{"formula": "gallium(III) nitride", "case": "Al incorporated on the Ga sublattice adjacent to Be incorporated on the Ga sublattice, charge 0, spin 1/2, about Cs symmetry, nucleus: Ga with 4 N at 1.94 to 1.95 Å, 4.36 Å from the atom with the most spin, mean of 2 alike", "xc": "HSE06 hybrid DFT", "⁶⁹Ga nuclear quadrupole coupling eQV_zz/h [MHz]": 2.08, "asymmetry of the EFG tensor": 0.62, "spin-up minus spin-down electron count in the atom's Voronoi cell [electrons]": 0.001, "d-orbital spin population in the atom's PAW sphere [electrons]": 0.001}
{"formula": "monoclinic gallia", "case": "Li incorporated on the Ga sublattice adjacent to Zr incorporated on the Ga sublattice, charge 0, spin 1/2, on the Ga site with 4 O at a mean 1.84 Å and the Ga site with 6 O at a mean 2.00 Å, about C1 symmetry, nucleus: Ga with 4 O at 1.83 to 1.86 Å, 3.29 Å from the atom with the most spin", "xc": "HSE06 hybrid DFT", "⁶⁹Ga nuclear quadrupole coupling eQV_zz/h [MHz]": 16.8, "asymmetry of the EFG tensor": 0.60, "spin-up minus spin-down electron count in the atom's Voronoi cell [electrons]": -0.002, "PAW-sphere s spin population of the atom [electrons]": -0.001, "p-projected spin magnetization within the atom's PAW sphere [electrons]": -0.002, "d-orbital spin population in the atom's PAW sphere [electrons]": 0.001}